First-principles data

At the LDA + Kubo-Greenwood on PBEsol geometries level, randomly placed Al vacancies in Al3Nb in I4/mmm (D022 structure, 6.2 per 100 lattice sites, or 8% of the Al sites, atoms at rest, averaged over directions) (remark: not checked against measurements; unreliable and perhaps mostly an artifact, as the method gives even the perfect crystal a sizable resistivity; the host has few or slow carriers, so it may be off severalfold) shows a residual resistivity ρ_0 of 155 micro-ohm cm and a specific residual resistivity of the defects ρ_0/c of 25 μΩ cm per % of sites.
At the PBEsol level, the band of the scissor of CH2 bonded to C and S (one mode per cell) at the reacting site after the step OH* + EtSH → SEt* + H2O on hydroxylated m-HfO2(-111) (2.3 terminal OH and 2.3 μ-OH per nm²) (1.3 nm² supercell) (remark: such values missed their lab check in r2SCAN+rVV10; the product may have lower forms) shows a harmonic vibrational frequency of 1397 cm-1.
According to r2SCAN, a suspended 0.76 nm diameter [100]-oriented nanowire of W in Im-3m, no. 229 (9 atoms per unit cell, T = 300 K, transport along the wire axis) (remark: not checked against measurements) has a ballistic conductance at E − E_F = -0.2 eV of 10.0 G₀, a ballistic conductance at E − E_F = -0.1 eV of 11.6 G₀, a ballistic conductance at E − E_F = +0.1 eV of 11.2 G₀ and a ballistic conductance at E − E_F = +0.2 eV of 9.08 G₀.
At the r²SCAN + a Boltzmann size-effect model level, NTi ((001) single crystal, transport along [110], fully diffuse surface scattering (p = 0)) (remark: not checked against measurements; its bulk resistivity comes from a calculation that missed its lab check) shows an electrical resistivity as a 5 nm thin film at 295 K of 20.0 micro-ohm cm, an electrical resistivity as a 10 nm thin film at 295 K of 18.2 micro-ohm cm and an electrical resistivity as a 20 nm thin film at 295 K of 17.3 micro-ohm cm.